ωB97M-V/SMD//B3LYP-D4 run on second intermediate (Int2) for OH⁻ attack on Ge(SiH₃)(OH)F-SiH₃ (a cluster representing SiGe) leading to Ge–Si bond rupture in water, 3 further explicit waters, etchant at 1 mol/L, associative path; at this point: with the bond broken and a new group on the center finished: partial charge on the central Ge from IAO population analysis = 1.37 e, leaving Si atom charge (IAO) = -0.27 e
ωB97M-V/SMD//B3LYP-D4 run on intermediate in the aqueous cleavage of the Ge-Si bond of Ge(OH)2-Si on an edge of a ten-atom cage cut from silicon and capped with H, as on a (100) face, with Si elsewhere (a cluster model of SiGe) by water, 3 further explicit waters, in pure water, direct path with no adduct; at this point: with the bond broken and a new group on the center finished: partial charge on the central Ge from IAO population analysis = 1.33 e, leaving Si atom charge (IAO) = -0.40 e
ωB97M-V/SMD//B3LYP-D4 run on third transition state in the aqueous oxidation of the Ge-Ge bond of Ge(OH)F2-GeH3 (a cluster model of germanium) by peracetic acid, 3 further explicit waters, etchant at 1 mol/L, multistep oxidation; at this point: Ge-O forms, O-O breaks and 2 H transfers finished: partial charge on the central Ge from IAO population analysis = 1.03 e, leaving Ge atom charge (IAO) = 0.82 e, Wiberg bond index of the forming Ge–O bond = 0.28
ωB97M-V/SMD//B3LYP-D4 run on the first transition state in the aqueous cleavage of the Ge-Si bond of GeH2(SiH3)-SiH3 (a cluster model of SiGe) by F⁻, 4 further explicit waters, etchant at 1 mol/L, direct path with no adduct; at this point: Ge-F forms, Ge-O forms and Ge-Si breaks finished: partial charge on the central Ge from IAO population analysis = 0.68 e, leaving Si atom charge (IAO) = -0.28 e